{"compound": "Y2CO", "space_group": "R-3m", "system": "(10-10) surface, 5.0 Å film", "method": "DFT-PBEsol", "theoretical band gap [eV]": 0.00}
{"compound": "CdMgO6Sn2", "space_group": "Cm, No. 8", "method": "MACE-MPA-0 (machine-learned potential)", "B_0 [GPa]": 66}
{"compound": "GeSb2Se2Te2", "space_group": "R3m, No. 160", "method": "DFT (LDA)", "formation energy [eV/atom]": -0.16}
{"compound": "O4TiV", "space_group": "Cmmm, No. 65", "system": "(010) face, 6.6 Å film", "method": "DFT-PBE", "surface energy per unit area [J/m^2]": 0.16}